Calculated properties

## interstitial O at the Σ3 (112)[1-10] symmetric tilt grain boundary in L12 Al3Sc, 0.61 solute atoms per nm²
RPBE results
remark: not checked against measurements
segregation energy from the same sort of site in bulk Al3Sc (negative if bound) (most stable site): -1.03 eV